DFT results

orthorhombic LiGdO2 (Pnma, orthorhombic) was studied in r²SCAN, where its rms vibrational amplitude of lithium along a single axis at T = 298 K equals 0.121 Å, its rms vibrational amplitude of gadolinium along a single axis at T = 298 K equals 0.070 Å and its rms vibrational amplitude of oxygen along a single axis at T = 298 K equals 0.082 Å.
Holes in orthorhombic sodium triniobate (NaNb3O8) (Ibam, orthorhombic) was studied in r2SCAN+SOC, where its Seebeck coefficient α for a doping density of 1e+18/cm³ at 600 K equals 754 μV K⁻¹, its Seebeck coefficient α for a doping density of 1e+19/cm³ at 600 K equals 556 μV K⁻¹, its Seebeck coefficient α for a doping density of 1e+20/cm³ at 600 K equals 357 μV K⁻¹ and its Seebeck coefficient α for a doping density of 1e+21/cm³ at 600 K equals 159 μV K⁻¹.
rhombohedral CaIn2TiO6 (R3, rhombohedral) was studied in r²SCAN, where its rms vibrational amplitude of calcium along a single axis at T = 298 K equals 0.079 Å, its rms vibrational amplitude of indium along a single axis at T = 298 K equals 0.069 Å, its rms vibrational amplitude of titanium along a single axis at T = 298 K equals 0.068 Å and its rms vibrational amplitude of oxygen along a single axis at T = 298 K equals 0.080 Å.
Y4MnS7 (Cm) was studied in r2SCAN and HSE06, where its strongest IR peak position equals 209 1/cm, its highest infrared intensity among the vibrational modes equals 1389 km/mol, its total IR intensity equals 6930 km/mol and its maximum polar-mode LO frequency ω_LO equals 355 1/cm.
tetragonal Ca2GeB2O7 (P-421m, tetragonal) was studied in r²SCAN (remark: signs depend on the cell's orientation), where its linear EO (Pockels) coefficient r63 equals -0.11 pm/V and its linear EO (Pockels) coefficient r41 equals -0.08 pm/V.
orthorhombic BaTb2NiO5 (Immm, orthorhombic) was studied in r2SCAN+U, where its rms displacement u_rms of Ni along [100] at T = 298 K equals 0.050 Å, its rms displacement u_rms of Ni along [010] at T = 298 K equals 0.088 Å, its rms displacement of Ni along c at 298 K equals 0.077 Å, its rms displacement u_rms of O along [100] at T = 298 K equals 0.085 Å, its rms displacement u_rms of O along [010] at T = 298 K equals 0.095 Å and its rms displacement of O along c at 298 K equals 0.082 Å.
Lu2GeO5 (P21/c) (at 600 K) was studied in r²SCAN, where its κ_L equals 1.8 W/mK, its isotopically pure κ_ph equals 1.8 W/mK, its κ_ph with boundary scattering for 100 nm grains equals 1.5 W/mK, its lattice contribution to the thermal diffusivity equals 0.61 mm²/s, its ρc_v equals 2.99 MJ/(m³ K) and its heat-capacity-weighted anharmonic phonon linewidth as a percentage of frequency equals 5.2.
La2InRhO6 (P21/c) was studied in r²SCAN, where its maximum polar-mode LO frequency ω_LO equals 627 1/cm.
Within r²SCAN, SrAg2InGa (Imm2) is found to have a plasma frequency of 5.2 eV, an RMS Fermi speed of 0.81 ×10⁶ m/s, a density of states at the Fermi level for both spins of 0.37 per eV per atom, an electron–phonon coupling constant λ of 0.41, a λ_tr of 0.41 and a phonon energy ħω where cumulative λ_tr(ω) reaches λ_tr/2 of 7.8 meV.
tetragonal Ag2ZnGeTe4 (I-4, tetragonal) was studied in HSE06+SOC, where its intrinsic Seebeck coefficient at 600 K equals -145 μV K⁻¹ and its intrinsic Seebeck coefficient at 900 K equals -52 μV K⁻¹.
Holes in orthorhombic SrZnHf2N4 (Cmcm, orthorhombic) was studied in r2SCAN+SOC (remark: The undoped crystal's own electrons and holes change the coefficient by 10 μV/K or more up to 10¹⁸ per cm³ at 900 K, and the second set's often at heavier doping and lower temperature too. Those values hang on the gap, and on giving electrons and holes the same relaxation time. r2SCAN usually makes a gap too narrow. HSE06 gives these bands a gap of 1.57 eV), where its Seebeck coefficient α for a doping density of 1e+18/cm³ at 600 K equals 683 μV K⁻¹, its Seebeck coefficient α for a doping density of 1e+19/cm³ at 600 K equals 486 μV K⁻¹, its Seebeck coefficient α for a doping density of 1e+20/cm³ at 600 K equals 303 μV K⁻¹ and its Seebeck coefficient α for a doping density of 1e+21/cm³ at 600 K equals 146 μV K⁻¹.
monoclinic Ga3SiCN3 (Pm, monoclinic) was studied in r²SCAN, where its stiffness coefficient c11 equals 452 GPa, its stiffness coefficient c12 equals 83.0 GPa, its stiffness coefficient c13 equals 88.5 GPa, its stiffness coefficient c22 equals 402 GPa, its stiffness coefficient c23 equals 125 GPa and its stiffness coefficient c33 equals 399 GPa.
monoclinic yttrium ultraphosphate (YP5O14) (C2/c, monoclinic) (at 600 K) was studied in r²SCAN, where its wavenumber below which modes carry 50% of the heat in a polycrystal with 100 nm grains equals 47 1/cm and its wavenumber below which modes carry 90% of the heat in a polycrystal with 100 nm grains equals 440 1/cm.
Within r²SCAN, rhombohedral CeB2C (R-3m, rhombohedral) is found to have a highest phonon frequency ω_max of 1356 1/cm, a DOS-weighted average phonon frequency ω_av of 489 1/cm, a Debye temperature from the mean phonon frequency of 938 K, a largest gap in the vibrational density of states (VDOS) of 356 1/cm, a zero-point vibrational energy of 90.9 meV per atom and a specific heat c_v at 298 K of 0.378 J g⁻¹ K⁻¹.
hexagonal BaAs (P-62m, hexagonal) was studied in r2SCAN+rVV10, where its nearest-neighbour As–As distance equals 2.47 Å and its NN Ba–As separation equals 3.28 Å.
monoclinic Tl3BS3 (P21/m, monoclinic) was studied in r²SCAN, where its highest phonon frequency ω_max equals 837 1/cm, its highest LO phonon frequency at Γ equals 837 1/cm, its DOS-weighted average phonon frequency ω_av equals 193 1/cm, its Debye temperature from the mean phonon frequency equals 370 K, its largest gap in the vibrational density of states (VDOS) equals 366 1/cm and its zero-point vibrational energy equals 35.8 meV per atom.
Within r²SCAN, monoclinic tungstia (WO3) (P21/c, monoclinic) (at 300 K) is found to have a median MFP of heat-carrying phonons of 17 nm, a median heat-carrier speed of 2.9 km s⁻¹ and a τ_median of heat-conducting phonons of 4.9 ps.
Zn2Mo3O8 (P63mc) (at 300 K) was studied in r2SCAN+U, where its lattice contribution to the thermal conductivity parallel to a equals 11 W/mK, its κ_ph ∥ b equals 11 W/mK and its κ_L along c equals 7.2 W/mK.
manganese metagermanate ilmenite was studied in r2SCAN+U, where its average on-site force constant of Mn equals 143 N/m, its average on-site force constant of Ge equals 424 N/m and its average on-site force constant of O equals 237 N/m.
Within r²SCAN, triclinic CuTaO3F (P-1, triclinic) (at 600 K) is found to have an intragranular κ_lat along the a axis (grain size 100 nm) of 3.9 W/mK, a single-grain lattice thermal conductivity κ_l (b axis, 100 nm grain) of 2.4 W/mK and a lattice thermal conductivity along the c axis within a single 100 nm grain of 3.3 W/mK.
Within r2SCAN and r2SCAN+rVV10, monoclinic CdZnTeSe (Cc, monoclinic) is found to have a refractive index n for polarisation along θ = 38° from z, φ = 180° from x of 2.658, a n_b of 2.684 and a refractive index n for polarisation along θ = 52° from z, φ = 0° from x of 2.693.
tetragonal copper zinc tin sulphide (Cu2ZnSnS4) (P-42c, tetragonal) was studied in r²SCAN, where its stiffness coefficient c11 equals 103 GPa, its stiffness coefficient c12 equals 64.4 GPa, its stiffness coefficient c13 equals 64.8 GPa, its stiffness coefficient c33 equals 104 GPa, its stiffness coefficient c44 equals 45.2 GPa and its stiffness coefficient c66 equals 44.4 GPa.
monoclinic HfZrS6 (Pm, monoclinic) was studied in r2SCAN+SOC, where its undoped conductivity σ divided by scattering time τ at 900 K equals 0.0020 ×10¹⁸ per Ω m s.
tetragonal KAgO (I4/mmm, tetragonal) was studied in r²SCAN, where its rms vibrational amplitude of potassium along a single axis at T = 0 K equals 0.060 Å, its rms vibrational amplitude of silver along a single axis at T = 0 K equals 0.045 Å and its rms vibrational amplitude of oxygen along a single axis at T = 0 K equals 0.064 Å.
monoclinic Ag3Sc(AsO4)2 (C2/m, monoclinic) was studied in r²SCAN (remark: has imaginary modes), where its largest imaginary phonon frequency equals -66 1/cm, its highest phonon frequency ω_max equals 892 1/cm and its highest LO phonon frequency at Γ equals 889 1/cm.
tetragonal cesium octafluororhenate(VII) (CsReF8) (P4/nmm, tetragonal) was studied in r²SCAN, where its vibrational free energy F_vib at T = 50 K equals 56 meV per atom, its vibrational free energy F_vib at T = 100 K equals 50 meV per atom, its vibrational free energy F_vib at T = 200 K equals 31 meV per atom, its vibrational free energy F_vib at T = 298 K equals 5 meV per atom, its vibrational free energy F_vib at T = 600 K equals -115 meV per atom and its vibrational free energy F_vib at T = 1000 K equals -329 meV per atom.
Free carriers (electrons) in trigonal In2AlF9 (P321, trigonal) was studied in r2SCAN+SOC, where its (S²σ/τ)_max at T = 300 K equals 3.0 ×10¹⁰ W/(m K² s), its (S²σ/τ)_max at T = 600 K equals 8.4 ×10¹⁰ W/(m K² s) and its (S²σ/τ)_max at T = 900 K equals 15 ×10¹⁰ W/(m K² s).
Within GGA-PBEsol, SrCr2As2 (I4/mmm) is found to have a current-weighted MFP at 300 K of 4.7 nm and a magnitude of the current spin polarization of 0.0 %.
Within r²SCAN, HfCuGe2 (P4/nmm) is found to have an rms vibrational amplitude of hafnium along a single axis at T = 0 K of 0.030 Å, an rms vibrational amplitude of copper along a single axis at T = 0 K of 0.043 Å and an rms vibrational amplitude of germanium along a single axis at T = 0 K of 0.039 Å.
Within HSE, electrons in CaTi5O11 (Pnma) is found to have a Seebeck coefficient α for a doping density of 1e+18/cm³ at 900 K of -785 μV K⁻¹, a Seebeck coefficient α for a doping density of 1e+19/cm³ at 900 K of -587 μV K⁻¹, a Seebeck coefficient α for a doping density of 1e+20/cm³ at 900 K of -389 μV K⁻¹ and a Seebeck coefficient α for a doping density of 1e+21/cm³ at 900 K of -193 μV K⁻¹.
Within r2SCAN and PBEsol+U, AgCrHfSe4 (Imma) is found to have a high-frequency dielectric constant ε_∞ of 13.8, an ε_ionic of 14.6, a refractive index of 3.72, a birefringence δ of 0.194, a reflectivity below the band gap of 0.332 and an α_el of 31.9 Å³ per formula unit.
Within r2SCAN+U+rVV10, NiO2 (R-3m) (at 300 K) is found to have a median MFP of heat-carrying phonons of 200 nm, a median heat-carrier speed of 5.4 km s⁻¹ and a τ_median of heat-conducting phonons of 28 ps.